the gas-phase reaction PBr3 → PBr2 + Br by ωB97M-V//PBE0-D3(BJ) -> bond strength as the dissociation enthalpy at T = 298 K 245.1 kJ mol⁻¹, Δ_rG (298 K, 1 bar) 204 kJ mol⁻¹, Δ_rG (500 K, 1 bar) 175 kJ mol⁻¹, Δ_rG (700 K, 1 bar) 147 kJ mol⁻¹
gas-phase reaction AlF3 + H2S → AlF2(SH) + HF by PBE0-D3(BJ) (remark: not checked against measurements) -> ΔrH(298 K) 54.4 kJ mol⁻¹, reaction entropy at 298 K and 1 bar 6 J/(mol K)
Pca2_1 ZrO2 (111) slab in vacuum (5 cation layers), polar c axis, 1 O adsorbed as peroxide per 46 Å² cell on each surface by r2SCAN+rVV10 (remark: not checked against measurements; it may have no barrier to the lower form; only metastable) -> mean bond length of peroxide O bound to 2 cations (at the polarization's negative face) 2.23 Å, mean Bader charge of peroxide O bound to 2 cations (at the polarization's negative face) -0.69 e
gaseous AlH(OiPr), name: hydrido(isopropoxo)aluminium by binary-encounter-Bethe (BEB) theory on Hartree-Fock orbitals with an ωB97M-V threshold (remark: not checked against measurements) -> total electron impact ionisation cross-section at 8 eV 0.104 Å², total electron impact ionisation cross-section at 10 eV 0.528 Å², total electron impact ionisation cross-section at 12 eV 0.903 Å², total electron impact ionisation cross-section at 15 eV 2.09 Å², total electron impact ionisation cross-section at 20 eV 4.92 Å², total electron impact ionisation cross-section at 30 eV 8.98 Å²
gas-phase dissociation GaF3(NCMe)⁺ → GaF3⁺ + MeCN, NCMe: acetonitrile by ωB97M-V//ωB97X-D3(BJ) (remark: not checked against measurements) -> 0 K dissociation energy 3.23 eV
reaction [Zn(H2O)6]²⁺ + C4H4O4²⁻ ⇌ [Zn(C4H4O4)(H2O)5] + H2O in aqueous solution, ligand, in any protonation state: succinate by r2SCAN-D4/SMD//B3LYP-D4 with 12 explicit outer waters (remark: the same calculation in ωB97M-V/SMD missed its lab check; the method's mean absolute error on like measurements is 1.9 log units) -> decadic logarithm of the complexation constant at 25 °C 6.2
low-density a-InGaZnO4 (ρ = 5.24 g/cm³), Zn atom (bonded to 4 O at 1.95 to 2.10 Å), pristine structure from quench run 5 by LAK on r2SCAN geometries (remark: such values missed their lab check; a learned potential made the glass) -> ⁶⁷Zn NMR quadrupolar coupling parameter C_Q 17.3 MHz
gas-phase dissociative electron attachment e⁻ + SiPh → Si⁻ + Ph by PBE0-D3(BJ)//ωB97X-D3(BJ) (remark: not checked against measurements) -> reaction threshold energy from thermochemistry at 0 K 2.09 eV
neutral Ti atom interacting with a neutral Fe atom in vacuum, most stable electronic state found, E = 0 for the dissociated atoms by scalar-relativistic MP2 (remark: not checked against measurements; far from CCSD(T), as second order isn't enough) -> pair interaction energy at an interatomic distance of 1 Å 43.20 eV, pair interaction energy at an interatomic distance of 1.1 Å 19.08 eV, pair interaction energy at an interatomic distance of 1.2 Å 4.166 eV
a free-standing (010) film of 4 cation layers cut from polar orthorhombic (Pca21) Hf0.5Zr0.5O2, polar axis c, Hf and Zr in alternate planes, with 2 H2O taken up on each face per 27 Å² cell by r2SCAN+rVV10 (remark: not checked against measurements) -> effective coordination number (ECN) in cation layer 1 from the surface, top and bottom averaged 6.8, effective coordination number (ECN) in cation layer 2 from the surface, top and bottom averaged 6.8
gas-phase dissociative ionization e⁻ + GeCl2(NCMe) → GeCl(NCMe)⁺ + Cl + 2 e⁻, NCMe: acetonitrile by PBE0-D3(BJ)//ωB97X-D3(BJ) (remark: not checked against measurements) -> reaction threshold energy from thermochemistry at 0 K 10.04 eV
bilayer of MoSSe (Se-Mo-S from the bottom) on MoSSe (S-Mo-Se from the bottom) sliding from AbA BcB to AbA CaC stacking, site letters run upward through the stack, cations lowercase and anions uppercase by r2SCAN+rVV10 (remark: not checked against measurements) -> interlayer slip barrier per unit interface area 1.458 meV Å⁻², theoretical shear strength for interlayer slip 393 MPa, monolayer (1L) 2D stiffness C11 132.2 N/m, monolayer (1L) 2D stiffness C12 31.5 N/m
c-boron phosphide, N-for-P substitution, neutral defects at 1e20 cm⁻³ by HSE06 (partly with r2SCAN force constants) + T-matrix and Boltzmann transport (remark: the same calculation in r2SCAN missed its lab check) -> 200 K lattice thermal conductivity 692 W m⁻¹ K⁻¹, 400 K lattice thermal conductivity 283 W m⁻¹ K⁻¹, 600 K lattice thermal conductivity 182 W m⁻¹ K⁻¹
Gd-substituted wurtzite AlN (16.7% cation-site substitution), (0001) growth plane, 0% biaxial strain, disorder represented by a single quasi-random Al40Gd8N48 supercell by r2SCAN+rVV10 -> average effective coordination number of Al 4.0, average bond length of Al 1.909 angstrom, average effective coordination number of Gd 4.0, average bond length of Gd 2.238 angstrom, average effective coordination number of N 3.6, average bond length of N 1.924 angstrom
clean Ru(10-10), butanethiol adsorbed, 0.92 nm² of surface per supercell by r2SCAN+rVV10 (remark: r2SCAN+rVV10's magnetism here may be an artefact) -> molecular adsorption energy (negative if bound) -2.30 eV
tetragonal (P42/nmc) Hf0.5Zr0.5O2 with Nd on 18.8% of the cation sites and compensating vacancies on 4.69% of the O sites, stress-free, one quasi-random Hf13Zr13Nd6O61 cell by HSE06 on r2SCAN+rVV10 geometries (remark: the same calculation in r2SCAN+rVV10 missed its lab check; the polar phase is strongly distorted; the tetragonal cell is distorted, and is tetragonal only on average; nearer to cubic than to tetragonal) -> energy relative to the polar orthorhombic Pca2_1 phase -46.6 meV per formula unit
wurtzite GaN with Lu on 4.17% of the cation sites, stress-free, one quasi-random Ga46Lu2N48 cell, uniform polarization reversal through the layered hexagonal structure by r2SCAN+rVV10 -> average anion displacement relative to the cations 1.273 angstrom, effective charge of an anion over its travel -2.97 e
gas-phase abstraction Rh(acac)(cod) + OH → Rh(CH3C(O)CHC(CH2)O)(cod) + H2O, acac: acetylacetonate, cod: 1,5-cyclooctadiene by ωB97M-V//ωB97X-D3(BJ) (remark: this method missed its lab check on transition metals' reaction enthalpies) -> reaction enthalpy ΔH_r (298 K) -94.0 kJ mol⁻¹, ΔG_r at 1 bar and 100 °C -97.1 kJ mol⁻¹, ΔG_r at 1 bar and 200 °C -98.3 kJ mol⁻¹, ΔG_r at 1 bar and 300 °C -99.6 kJ mol⁻¹, ΔG_r at 1 bar and 400 °C -101.0 kJ mol⁻¹
neutral Na atom interacting with a neutral Co atom in vacuum, most stable electronic state found, E = 0 for the dissociated atoms by scalar-relativistic Hartree-Fock (remark: not checked against measurements) -> pair interaction energy at an interatomic distance of 1.6 Å 6.236 eV, pair interaction energy at an interatomic distance of 1.8 Å 4.097 eV, pair interaction energy at an interatomic distance of 2 Å 2.679 eV, pair interaction energy at an interatomic distance of 2.2 Å 1.637 eV
CH3⁺ + CCl3 + 2e⁻ fragmentation channel of gas-phase CH3CCl3 under electron impact, parent molecule: 1,1,1-trichloroethane by CCSD(T)//ωB97X-D3(BJ) -> reaction threshold energy from thermochemistry at 0 K 13.49 eV
fluorite-type Ga2Au, no grain boundaries, completely diffuse surface scattering, orientation average by PBEsol + a Boltzmann size-effect model (remark: not checked against measurements; its bulk resistivity comes from a calculation that missed its lab check) -> thin-film resistivity at 295 K and 5 nm thickness 19.3 uOhm cm, thin-film resistivity at 295 K and 10 nm thickness 14.5 uOhm cm, thin-film resistivity at 295 K and 20 nm thickness 11.9 uOhm cm, thin-film resistivity at 295 K and 50 nm thickness 10.4 uOhm cm
aqueous equilibrium [B(OH)4]⁻ + C6H6O2 ⇌ [B(C6H4O2)(OH)2]⁻ + 2 H2O, ligand, in any protonation state: catecholate by ωB97M-V/C-PCM//B3LYP-D4 with no outer waters (remark: not checked against measurements, and ωB97M-V/SMD's mean absolute error on binding constants is 8.1 log units) -> log K at 25 °C 8.6
tungstenite (tungsten disulfide) in P63/mmc, Ti-for-W substitution by r2SCAN+rVV10 with HSE06 band edges (remark: less sure for a partly filled d or f shell; this method missed its lab check) -> acceptor level (0/−) above E_v 0.36 eV, acceptor level (0/−) below E_c 1.22 eV, double acceptor level (−/2−) above E_v 0.85 eV, double acceptor level (−/2−) below E_c 0.73 eV
Heusler ScCu2In in Fm-3m, r2SCAN structure by LAK + Boltzmann transport with a constant mean free path (remark: the same calculation in r2SCAN missed its lab check; the mean Hall coefficient's sign depends on the scattering that is assumed) -> low-field Hall coefficient R_0 at T = 295 K 2.15 ×10⁻¹⁰ m³/C